Computed values

According to PBE0-D3(BJ)//ωB97X-D3(BJ), the gas-phase dissociative ionization e⁻ + AlH(tBu) → Al(tBu)⁺ + H + 2 e⁻ (remark: not checked against measurements) has a thermochemical onset at 0 K of 8.86 eV.
At the ωB97M-V//ωB97X-D3(BJ) level, the gas-phase dissociative electron attachment e⁻ + Zn(iPr) → Zn + iPr⁻ (remark: not checked against measurements) shows a thermochemical onset at 0 K of 0.55 eV.
At the B2GP-PLYP-D3(BJ)//ωB97X-D3(BJ) level, the gas-phase electron–PO2H collision process yielding the PO2⁺ fragment ion, a neutral H atom and 2 free electrons (remark: not checked against measurements) shows a thermochemical onset at 0 K of 14.07 eV.
According to B2GP-PLYP-D3(BJ)//ωB97X-D3(BJ), the gas-phase dissociative ionization e⁻ + Al(EtCp)Me2 → Al(EtCp)Me + CH3⁺ + 2 e⁻ (remark: not checked against measurements) has a thermochemical onset at 0 K of 13.00 eV.
At the CCSD(T)//ωB97X-D3(BJ) level, the gas-phase dissociative ionization e⁻ + WF(NH2) → WF + NH2⁺ + 2 e⁻ (remark: not checked against measurements; a ground state's spin is unsure) shows a thermochemical onset at 0 K of 15.57 eV.
At the r²SCAN-D4//ωB97X-D3(BJ) level, the gas-phase dissociative electron attachment e⁻ + Ir(allyl)(CO)2 → Ir(CO)2 + allyl⁻ (remark: not checked against measurements) shows a thermochemical onset at 0 K of 3.07 eV.
According to r²SCAN-D4//ωB97X-D3(BJ), the gas-phase dissociative ionization e⁻ + ZnEt2(OMe2) → ZnEt(OMe2) + C2H5⁺ + 2 e⁻ (remark: not checked against measurements) has a thermochemical onset at 0 K of 10.92 eV.
According to CCSD(T)//ωB97X-D3(BJ), the gas-phase reaction e + Re(O)H → ReH + O⁺ + 2e (remark: not checked against measurements; some of this molecule's thresholds have a large triples correction; includes a large, rough spin-orbit shift; a ground state's spin is unsure) has a thermochemical onset at 0 K of 19.84 eV.
According to B2GP-PLYP-D3(BJ)//ωB97X-D3(BJ), the gas-phase dissociative ionization e⁻ + MoCp(OMe)2 → MoCp(OMe) + OCH3⁺ (rearranged) + 2 e⁻ (remark: not checked against measurements) has a thermochemical onset at 0 K of 10.40 eV.
At the PBE0-D3(BJ)//ωB97X-D3(BJ) level, the gas-phase dissociative ionization e⁻ + Mg(NEt2)(OH) → Mg(NEt2)⁺ (rearranged) + OH + 2 e⁻ (remark: not checked against measurements) shows a thermochemical onset at 0 K of 11.11 eV.
According to PBE0-D3(BJ)//ωB97X-D3(BJ), the gas-phase dissociative ionization e⁻ + CH2=CF → CF⁺ + CH2 + 2 e⁻ (parent molecule: 1-fluorovinyl radical) (remark: not checked against measurements) has a thermochemical onset at 0 K of 14.85 eV.
At the r²SCAN-D4//ωB97X-D3(BJ) level, the gas-phase dissociative ionization e⁻ + W(CO)2(NH3) → W(CO)2 + NH3⁺ + 2 e⁻ (remark: not checked against measurements) shows a thermochemical onset at 0 K of 11.39 eV.
At the ωB97M-V//ωB97X-D3(BJ) level, the gas-phase dissociative electron attachment e⁻ + NbO(OH) → NbO + OH⁻ (remark: not checked against measurements) shows a thermochemical onset at 0 K of 3.00 eV.
At the B2GP-PLYP-D3(BJ)//ωB97X-D3(BJ) level, the gas-phase dissociative electron attachment e⁻ + BMe3(NCMe) → BMe2(NCMe) + CH3⁻ (NCMe: acetonitrile) (remark: not checked against measurements) shows a thermochemical onset at 0 K of 2.68 eV.
According to PBE0-D3(BJ)//ωB97X-D3(BJ), the gas-phase dissociative ionization e⁻ + GeCl4 → GeCl3⁺ + Cl + 2 e⁻ (remark: not checked against measurements) has a thermochemical onset at 0 K of 12.24 eV.
According to PBE0-D3(BJ)//ωB97X-D3(BJ), the gas-phase ion-pair formation e⁻ + SiH3(SMe) → SiH2(SMe)⁺ + H⁻ + e⁻ (remark: not checked against measurements) has a thermochemical onset at 0 K of 10.05 eV.
According to CCSD(T)//ωB97X-D3(BJ), the gas-phase ion-pair formation e⁻ + ScH(NHMe)2 → Sc(NHMe)2⁺ + H⁻ + e⁻ (remark: not checked against measurements) has a thermochemical onset at 0 K of 8.06 eV.
At the B2GP-PLYP-D3(BJ)//ωB97X-D3(BJ) level, the gas-phase dissociative ionization e⁻ + FeCpMe(CO) → FeCpMe + CO⁺ + 2 e⁻ (remark: not checked against measurements; a structure keeps a stray imaginary mode) shows a thermochemical onset at 0 K of 14.92 eV.
At the PBE0-D3(BJ)//ωB97X-D3(BJ) level, the gas-phase ion-pair formation e⁻ + Zr(vinyl)4 → Zr(vinyl)3⁺ (rearranged) + C2H3⁻ + e⁻ (remark: not checked against measurements) shows a thermochemical onset at 0 K of 8.00 eV.
At the PBE0-D3(BJ)//ωB97X-D3(BJ) level, electron-impact ion-pair formation from gas-phase NClBr giving NBr⁺ and Cl⁻ (remark: not checked against measurements) shows a thermochemical onset at 0 K of 9.22 eV.
At the r²SCAN-D4//ωB97X-D3(BJ) level, the gas-phase dissociative electron attachment e⁻ + Y(vinyl)Cl2 → Y(vinyl)Cl⁻ (rearranged) + Cl (remark: not checked against measurements) shows a thermochemical onset at 0 K of 4.64 eV.
At the r²SCAN-D4//ωB97X-D3(BJ) level, the reaction POCl3(g) + e⁻ → PCl3(g) + O⁻(g) (remark: not checked against measurements) shows a thermochemical onset at 0 K of 3.85 eV.
According to PBE0-D3(BJ)//ωB97X-D3(BJ), the gas-phase dissociative electron attachment e⁻ + IrCp(CO)(NMe3) → IrCp(NMe3)⁻ (rearranged) + CO (remark: not checked against measurements) has a thermochemical onset at 0 K of 2.86 eV.
At the PBE0-D3(BJ)//ωB97X-D3(BJ) level, the gas-phase dissociative electron attachment e⁻ + PH2Cl → PH2 + Cl⁻ (remark: not checked against measurements) shows a thermochemical onset at 0 K of -0.21 eV.